Calculated properties

In2AsSb (#25) was studied in PBEsol, where its volume equals 31.3 Å³ per atom.
KLi2SbS4 (#121) (+1.5% shear strain between [110] and [001]) was studied in v2-sregTM, where its calculated smallest direct gap equals 2.426 eV.
Within HISS, MoPt2 (#71) (-1.6% biaxial strain in the (100) plane) is found to have a lowest optical phonon at the zone centre (negative if imaginary) of 122.6 cm⁻¹.
Ta2O3 (C2/c) was studied in LDA, where its energy of formation equals -2.67 eV per atom.
Within BLYP, Ag2TlBiCl6 (R3) (+3% biaxial strain in the (0001) plane) is found to have a mean electronic relative permittivity of 4.157, a long-wavelength refractive index (mean over directions) of 2.039 and a birefringence (extraordinary less ordinary index) of -0.094.
Nb2Ru (I4/mcm) was studied in LDA, where its volume equals 16.5 Å³ per atom.
SrLa2Hg3 (P4/mmm) (+1.5% shear strain between [100] and [001]) was studied in r2SCAN, where its mean distance to the nearest neighbour equals 3.359 Å, its shortest distance from La to its first shell of neighbours equals 3.333 Å and its longest distance from La to its first shell of neighbours equals 3.389 Å.
Within TPSS, BeCN2 (#119) is found to have a mean electron mass of 0.73 electron masses.
Within BEEF-vdW, YPdZn2Al (#44) is found to have an energy of formation of -0.52 eV per atom.
Cu3Au-type ZnPt3 was studied in r2SCAN, where its density of states within about 0.2 eV of the Fermi level equals 0.837 states/eV per atom and its mean Fermi velocity equals 4.633 10⁵ m/s.
Cu3Zn5 (#65) was studied in PBEsol, where its bulk modulus equals 127 GPa.
Within r2SCAN+D3(BJ)-ATM, MgGeSb2O8 (C2/m) is found to have a volume of 12.2 Å³ per atom.
TiIrRhGa (#119) was studied in HSE06, where its volume equals 14.1 Å³ per atom.
Within r2SCAN, Ti2Ge (I4/mcm) is found to have a density of 5.772 g/cm³, a mean distance to the nearest neighbour of 2.616 Å, a lattice constant a of 6.178 Å, a lattice constant c of 5.076 Å and a mean distance from the Ti site to its 15 nearest neighbours of 3.023 Å.
Within HSE06, Na3TeF (#221) is found to have a lowest optical phonon at the zone centre (negative if imaginary) of 107.8 cm⁻¹.
Within PBEsol, InAl4Sb3As2 (#160) is found to have a lowest optical phonon at the zone centre (negative if imaginary) of 34.56 cm⁻¹.
VF2Cl2 (#13) was studied in r2SCAN+D3(BJ), where its lowest optical phonon at the zone centre (negative if imaginary) equals 36.29 cm⁻¹.
Within HSE06, HfTaN (P4/nmm) is found to have a volume of 14.1 Å³ per atom.
Within PBEsol, IrRhZnGa (#216) (-3% biaxial strain in the (110) plane) is found to have a density of states within about 0.2 eV of the Fermi level of 0.239 states/eV per atom, a mean Fermi velocity of 9.159 10⁵ m/s, an energy relative to the unstrained cell of 34.34 meV/atom and a mean in-plane stress, positive in tension of -14.77 GPa.
Cs2CaCd2S4 (#12) (+1.2% uniaxial strain along [100]) was studied in HISS+SOC, where its calculated band gap equals 3.46 eV.
Within PBEsol, W6SiAs (#200) is found to have a volume of 15.0 Å³ per atom.
Within PBEsol, Zr2N2O (#139) is found to have a calculated smallest direct gap of 1.873 eV.
Na2SrO2 (P-3m1) was studied in r2SCAN, where its static permittivity equals 10.5.
Within HSE06, SrScPd2Al (I-4m2) is found to have an energy of formation of -0.81 eV per atom.